Computed values

| crystal | system | method | remark | reaction energy (from the separated reactants to the adsorbed products) [eV] | reaction energy (from the separated reactants to the separated products) [eV] | desorption energy of the gaseous product [eV] |
|---|---|---|---|---|---|---|
| non-crystalline HfO$_2$ with 6.7 surface OH groups per square nanometer | reaction O-H* + Si2H6 → O-SiH2(SiH3)* + H2, in-plane cell area 1.19 nm² | HSE06-D3(BJ)//r²SCAN+rVV10 | not checked against measurements; one patch of a glass that a learned potential made | -0.68 | -0.55 | 0.13 |